alpha-Al2O3 (R-3c), vacancy of O next to a vacancy of O, charge +2 by r2SCAN (remark: the vacancy's electrons may be shared out unevenly) → O Bader charge (mean of 4 atoms, 3.8 Å from defect centre) -1.69 e
iridium oxide (IrO$_2$) (P4$_2$/mnm, No. 136), copper diffusion by exchange with a vacancy, on Ir's site, paired with a vacancy of Ir, rich limits set by the pure elements or spontaneous vacancies, ignoring other compounds by RPBE on r2SCAN geometries (remark: the same calculation in r2SCAN missed its lab check; a structure wasn't relaxed in its final electronic state; diffusion in real samples may be far faster) → activation energy of diffusion with equilibrium vacancies, Ir-rich 6.16 eV, activation energy of diffusion with equilibrium vacancies, O-rich 4.34 eV
amorphous In-Zn oxide (In:Zn = 1:3), Zn atom (bonded to 4 O; 3.21 Å from the defect) at interstitial H (charge -1; as H on metal; nearest metals Zn at 1.6 Å, Zn at 1.9 Å, In at 2.9 Å, Zn at 3.0 Å and Zn at 3.0 Å) by r2SCAN (remark: such values missed their lab check; a learned potential made the glass; usually not the lowest form at this charge) → ⁶⁷Zn NMR quadrupolar coupling parameter C_Q 20.2 MHz, asymmetry parameter η of the electric field gradient tensor 0.33
TiN(111), with a full layer of O in the places of the next N, after adsorbing 12.9 Cl per nm², removal of one surface atom as TiCl3(g), 0.93 nm² cell by RPBE//r2SCAN+rVV10 (remark: not checked against measurements; a rebuilt layer, which a real surface needn't reach; an upper bound) → E$_{rem}$, lowest value among the sites found, any ligands sourced from the surface 1.64 eV
reaction Rh(C2H4)2(Cp)* + H* → Rh(C2H4)2* + CpH* on Rh(211) by harmonic transition-state theory on rev-vdW-DF2 (remark: this method missed its lab check on barriers; a pose with a barely broken bond is lower; only an estimate, as no saddle converged) → log10(k$_{rev}$/s⁻¹) at 300 °C, per site at unit coverages -4.7
alpha-NbO$_2$, N$_{\mathrm{O}}$, on the 16f site with 3 Nb neighbours at a mean 2.08 Å by r2SCAN (remark: this charge state isn't settled) → shortest N–Nb bond length, q = +1 1.90 Å, nitrogen displacement from the lattice site in the +1 charge state 0.06 Å, shortest N–Nb bond length, q = 0 1.95 Å, nitrogen displacement from the lattice site in the 0 charge state 0.22 Å, shortest N–Nb bond length, q = -1 1.90 Å, nitrogen displacement from the lattice site in the -1 charge state 0.09 Å
wurtzite GaN with Sc on 8.33% of the cation sites, (0001) film at -1% biaxial strain, one quasi-random Ga44Sc4N48 cell by LDA (remark: not checked against measurements) → c-axis longitudinal speed of sound under open-circuit conditions 7.97 km s⁻¹
electron-impact fragmentation of GeH$_2$(NH$_3$) gas into the cation GeH(NH$_3$)⁺ and the atomic anion H⁻ by PBE0-D3(BJ)//ωB97X-D3(BJ) (remark: not checked against measurements) → thermodynamic threshold energy at 0 K 8.68 eV
cleavage of the RuCl(CO)$_2$–CO bond in gas-phase RuCl(CO)$_3$ by r2SCAN-D4//ωB97X-D3(BJ) (remark: not checked against measurements) → D_0 1.28 eV
4H-SiC (P63mc), Ge on Si's site next to interstitial H, 4H polytype, charge +1, Cs symmetry, local vibrational mode: the highest of 2, mainly a stretch of C-H by r2SCAN → harmonic vibrational wavenumber 2742 cm^-1, harmonic vibrational frequency of the deuterated defect (H → D) 2017 cm^-1, harmonic frequency with ¹³C replacing one ¹²C atom 1.11 Å from the defect's H 2734 cm^-1
aqueous [Co(NH2OH)(H2O)5]²⁺, octahedral, quartet, ligand bound by 1 O on N, protonated at amine N; ligand, in any protonation state: hydroxylamine by ωB97M-V/SMD//B3LYP-D4 with 12 explicit outer waters → intrinsic atomic orbital charge summed over the explicit outer waters 0.42 e
Ru (0001), bare, reaction Ru(tmm)(CO)3 → Ru(tmm)(CO)2* + CO* (Ru(tmm)(CO)3 = tricarbonyl(trimethylenemethane)ruthenium) at a full inhibitor layer of thiophene (bound by thiophene → C4H4S*; 2.5 per nm²), less one molecule per cell,, 1.57 nm² cell, gas at 10 Pa by transition-state theory on r2SCAN+rVV10 (remark: not checked against measurements; from a constrained structure, not a true saddle; the inhibitors move aside, over an unknown barrier; the top may be a constrained point on the way into the layer; with estimated vibrations) → lg(r$_{net}$ / s⁻¹) per site, competing pathways excluded, T = 150 °C 3.5, lg(r$_{net}$ / s⁻¹) per site, competing pathways excluded, T = 250 °C 2.7, lg(r$_{net}$ / s⁻¹) per site, competing pathways excluded, T = 350 °C 2.1